DFT results

WZ AsIn (11-20) surface, film thickness 8.5 Å by LDA → average nearest-neighbor distance 2.581 Å, slab thickness between the outermost nuclei 6.853 Å, minimum nearest-neighbour distance 2.565 Å
rock-salt NSc (001) surface, film thickness 6.8 Å by HSE06 → conduction band minimum below the vacuum level 2.89 eV
CaZn₅ [No. 191], substitutional Al on the Zn site (6-fold site), 3.33% Al-doped by GGA-PBEsol (remark: doubtful) → electronic DOS in a window of about ±0.4 eV centered on the Fermi energy 0.329 states/eV per atom
HfTi2GeO8 [Cmm2], neutral Ti vacancy (site 2 of 2), 24-atom cell by TPSS (remark: doubtful: the moment doesn't fit the electron count, so bands are partly filled on this k-mesh) → calculated largest eigenvalue gap in the neighborhood of the Fermi level 2.051 eV, calculated energy of the lowest unoccupied state relative to the highest occupied state 0.000 eV
O₆Pb₂TiZr (010) surface [No. 38], film thickness 16.0 Å by revPBE (remark: doubtful: it includes the strain energy of another functional's geometry) → specific surface energy 0.44 J m-2
MgZn5O6 [P31m] by optB88-vdW → volume 12.2 A^3/atom
MoS₃SeW [No. 156], substitutional Sb on the Mo site, on 1 of 4 sublattice sites by PBE+D3(BJ) → substitution energy E_sub 5.35 eV
Ti2SiGe [C2/m] by r²SCAN → volume 15.2 A^3/atom
LiRhB2 [P-6m2], C substituting for B, 1 in 12 by rSCAN (remark: doubtful: the average over energy may be far from the value at the Fermi level itself, and can even change the other way) → electronic DOS in a window of about ±0.4 eV centered on the Fermi energy 0.346 states/eV per atom
ReSTe [No. 160] by GGA-PBE (remark: doubtful: it includes the strain energy of another functional's geometry) → ΔHf 0.02 eV atom⁻¹
CoNi3Pd4 [R-3m] by SevenNet-0 (machine-learned potential) → C44 45.10 GPa, frequency of the highest optical mode at Γ in the computed cell 235.7 cm-1, ΔH_mix relative to CoPd (R-3m) and NiPd (R-3m) 7.872 meV atom⁻¹, VRH Poisson's ratio 0.354, speed of sound (longitudinal, polycrystalline) 4.731 km/s, shear sound speed (polycrystalline) 2.247 km/s
BeCdHgTe₃ (11-20) surface [No. 156], film thickness 6.7 Å by SevenNet-l3i5+D3(BJ) (machine-learned potential) → specific surface energy 0.29 J m-2
MnP-type TeZr (100) surface [No. 62], film thickness 14.8 Å by optB88-vdW → E_vac − EF 4.57 eV
NiRuSi₂ (100) surface [No. 31], film thickness 6.0 Å by r²SCAN → E_vac − EF 4.74 eV
HgMgS₂ [No. 160] by GGA-PBE → lattice parameter along the a axis 4.147 Å, unit-cell parameter c 20.10 Å, ρ_calc 4.809 g/cm³, average nearest-neighbor distance 2.502 Å, mean interatomic distance between sulfur and its 4 nearest neighbouring atoms 2.533 Å
InGaAl2N4 [P3m1], (11-20) surface, 4.8 Å film by HSE06@PBE → ionisation energy 6.14 eV
Se₈TaW₃ [No. 25], neutral Se vacancy (site 4 of 4), periodic cell with 24 atoms by GGA-PBEsol (remark: doubtful) → electronic DOS in a window of about ±0.4 eV centered on the Fermi energy 0.308 states/eV per atom
Ge₃N₄O₂Si [No. 1], neutral native O interstitial, 30-atom simulation cell, with respect to the elemental phases by GGA-PBEsol → E_form 0.80 eV
CHf₂N₂Ti [No. 139], neutral N vacancy, periodic cell with 30 atoms by GGA-PBE → mean outward displacement of first-shell atoms from the defect site 0.054 Å, displacement d_max of the most displaced host atom 0.080 Å
GeO₄Sn (001) surface [No. 14], film thickness 9.9 Å by HSE06@PBE → conduction band minimum below the vacuum level 6.83 eV
Mo₂Si₆W [No. 21] by r²SCAN → lattice parameter along the a axis 4.587 Å, unit-cell parameter b 7.940 Å, unit-cell parameter c 6.588 Å, ρ_calc 7.533 g/cm³, average nearest-neighbor distance 2.556 Å, minimum nearest-neighbour distance 2.547 Å
Cd₄SeTe₃ [No. 215], substitutional Bi on the Te site, 8.33% Bi-doped by GGA-PBE → lattice parameter along the a axis 6.503 Å, average distance from the dopant site to its 4 nearest neighbors 2.867 Å, relative change in volume per atom 0.448 %
Lu2CoRu5B4 [Cmmm] by r²SCAN → volume 12.5 A^3/atom
Pt4O4Se3S [P3m1] by HSE06@PBE → calculated energy gap 0.67 eV